Computed values

reactant complex of the gas-phase protolysis Ru(EtCp)(dmpd) + HCOOH → Ru(HCOO)(dmpd) + EtCpH, singlet; EtCpH: 1-ethylcyclopentadiene, dmpd: 2,4-dimethylpentadienyl; r2SCAN-D4//ωB97X-D3(BJ) (remark: not checked against measurements); enthalpy relative to the separated reactants at 298 K: -40.7 kJ/mol
gaseous PEt3, name: triethylphosphine; G0W0@ωB97X-D3(BJ)//ωB97X-D3(BJ) (remark: not checked against measurements); vertical ionization energy from occupied level 10 (counted from the HOMO, degenerate levels as one): 20.2 eV; vertical ionization energy from occupied level 11 (counted from the HOMO, degenerate levels as one): 21.4 eV; vertical ionization energy from occupied level 12 (counted from the HOMO, degenerate levels as one): 24.1 eV; vertical ionization energy from occupied level 13 (counted from the HOMO, degenerate levels as one): 24.8 eV
GaAs, Ag replacing Ga (Ag_Ga), charge -1, spin 1/2, about C1 symmetry, nucleus: As with 3 Ga at 2.40 to 2.44 Å and 1 Ag at 2.51 Å, 4.06 Å from the atom with the most spin; r2SCAN on HSE06 geometries (remark: sensitive to the k-mesh; the isotropic part lacks core polarization; in a test radical the isotropic part was over 25% off the all-electron value); isotropic part of the ⁷⁵As hyperfine interaction: 53.7 MHz; ⁷⁵As anisotropic hyperfine constant b (A∥ = a + 2b): 32.2 MHz
gas-phase formation of RuH3(O)F and SiH3F from RuH2(O)F2 and SiH4 via ligand exchange; CCSD(T)//ωB97X-D3(BJ) (remark: not checked against measurements; a species has a lower, rearranged form; its basis overbinds saddles with such heavy atoms, so the barrier is probably too low); singlet TS enthalpy relative to isolated reactants (T = 298 K): 14.9 kJ/mol
ScAl (space group Pm-3m, cubic), vacancy-mediated Be diffusion, Al sublattice, paired with V_Al, rich limits at the elemental references or the onset of spontaneous vacancy formation, other compounds not considered; RPBE on r2SCAN geometries (remark: the same calculation in r2SCAN missed its lab check; the whole cell distorts, so it may depend on the cell's size; an upper bound; diffusion in real samples may be far faster); diffusion activation energy at the equilibrium vacancy concentration under Sc-rich conditions: 2.84 eV; diffusion activation energy at the equilibrium vacancy concentration under Al-rich conditions: 3.70 eV
pristine ruthenium (0001) surface, one impact of a neutral 25 eV Ar atom, normal incidence, aim line 1.49 Å off one topmost Ru and 1.54 Å off a second topmost Ru, 0 K; r2SCAN molecular dynamics (remark: one trajectory, not a mean); maximum depth d_max of Ar below the topmost host atom (negative above it): -0.38 Å; distance of closest approach between the projectile and any Ru atom: 1.73 Å; largest kinetic energy acquired by a recoiling Ru atom of the target: 4.52 eV
monoclinic ZrO2, Al–vacancy complex (Al_Zr–v_O), charge 0, spin 1/2, on the O site with 3 Zr at a mean 2.09 Å, about C1 symmetry, nucleus: Zr with 6 O at 2.04 to 2.26 Å, with the most spin; hybrid DFT (HSE06) (remark: hardly checked against measurements for such a metal; much of the isotropic part may be the PAW potential's error; the isotropic part is numerically unsure by about 3 MHz; the orbital term is left out, and may be large; the isotropic part lacks core polarization); isotropic component of the ⁹¹Zr hyperfine tensor: -93.0 MHz
V_O near the interface of orthorhombic Hf0.5Zr0.5O2 with its (100) face on amorphous Al2O3, 0.8 Å into the orthorhombic Hf0.5Zr0.5O2 from interface 1, total charge 0, reaction: the O vacancy + H2 → 2 H on its cations; HISS (remark: one path at one site in one model; the bonds that change differ from those named; a carrier stays in the bands, so the reacting atoms have another charge; not checked against measurements); reverse barrier: 0.70 eV
interstitial O atom in the vicinity of the a-Al2O3/a-InGa3Zn2O8 interface, depth 2.2 Å in a-InGa3Zn2O8 from interface 1, q = +2: 1 Al, 1 In and 1 Zn neighbours, q = -2: 2 Al, 1 Ga and 1 Zn neighbours; hybrid DFT (HSE06) (remark: one site in one model; one charge is only metastable; the glass itself may hold the carrier; includes a wider rearrangement of the stack; not converged with the cell's size; its depth differs with its charge; this method missed its lab check); (0/-1) charge transition level above the a-InGa3Zn2O8 VBM: 3.12 eV; (0/-1) charge transition level below the CBM of amorphous InGa3Zn2O8: -0.26 eV; (0/-1) charge transition level above the a-Al2O3 VBM: 2.87 eV; (0/-1) charge transition level below the CBM of amorphous Al2O3: 2.57 eV
MoP (space group P-6m2, hexagonal), isolated 1.13 nm thick (11-20) slab, slab of 7 atomic layers, ordered O adlayer (5.6 atoms/nm²) on the top surface, 300 K, transport along [1-100]; DFT (r2SCAN) (remark: not checked against measurements; magnetic here, unlike the bulk, perhaps spuriously; functionals differ widely on its moments); ballistic Landauer conductance per unit width at μ − EF = -0.2 eV: 4.29 G₀/nm; ballistic Landauer conductance per unit width at μ − EF = -0.1 eV: 3.96 G₀/nm; ballistic Landauer conductance per unit width at μ − EF = +0.1 eV: 4.42 G₀/nm; ballistic Landauer conductance per unit width at μ − EF = +0.2 eV: 3.98 G₀/nm
rutile (TiO2), Ga–H complex (Ga_Ti–H_i), charge -1, spin 1/2, about C1 symmetry, nucleus: O with 3 Ti at 1.89 to 2.04 Å, 2.04 Å from the atom with the most spin; hybrid DFT (HSE06); isotropic hyperfine parameter a for ¹⁷O: 5.50 MHz; anisotropic ¹⁷O hyperfine coupling constant b (A∥ = a + 2b): -2.40 MHz; electric quadrupole interaction constant eQV_zz/h of O-17: 1.34 MHz; EFG asymmetry parameter η: 0.84; site spin magnetisation (Voronoi-cell integration): 0.015 electrons; site-projected net spin of s character (PAW sphere): -0.001 electrons
Ge•(Si₂Ge) dangling bond near the relaxed Si0.25Ge0.75(001)/SiO2 boundary, 0.9 Å into the Si0.25Ge0.75 from interface 1, total charge 0, reaction: Ge• + H2O → Ge-OH + H; hybrid DFT (HSE06) (remark: one path at one site in one model; the released atom ends up bonded, not free; the products have a lower arrangement; not checked against measurements); reverse barrier: 0.45 eV; ΔE_rxn: 0.65 eV
beta-Si3N4, Ge–vacancy complex (Ge_Si–v_N), charge +3, on the N site with 3 Si at 1.73 Å, atom: N with 1 Ge at 1.75 Å and 2 Si at 1.76 Å, 1.8 Å from the defect; DFT (r2SCAN); ground-state Bader charge of N: -1.99 e; Bader charge difference Δq of N (defective minus pristine crystal): 0.34 e
Ge–Si bond oxidation in Ge(SiH3)(OH)2-SiH3 (SiGe model cluster) by aqueous HO2⁻, 1 further explicit water, etchant at 1 mol/L, a second alternative to the lowest path found, multistep oxidation; r2SCAN-D4/SMD//B3LYP-D4 (remark: this method missed its lab check; rough, as a constrained structure stands in for a saddle; with so few waters the barrier may be far off; ωB97M-V's barriers for Ge and SiGe are far above those from measured etch rates); ΔG‡(25 °C, largest rise from reactants or any earlier minimum): 20.4 kJ/mol
α-Al2O3(0001) hydroxylated to 15.3 bridging OH/nm², reaction O-H* + SiBr4 → O-SiBr3* + HBr (first ligand exchange), lateral cell size 1.37 nm²; r2SCAN+rVV10 (remark: this method missed its lab check on barriers); ΔE‡ relative to the adsorbed reactants: 1.01 eV; ΔE‡ relative to separated reactants: 0.49 eV; overall barrier for reaction and desorption, taken as the largest uphill energy difference from any earlier to any later state: 1.01 eV
rock salt Zn0.67Mg0.33O with S on 8.33% of the anion sites, 0 GPa, Zn32Mg16O44S4 quasirandom supercell, single configuration; r2SCAN+rVV10 (remark: this method missed its lab check); ΔE vs. wurtzite (B4): 111.2 meV per formula unit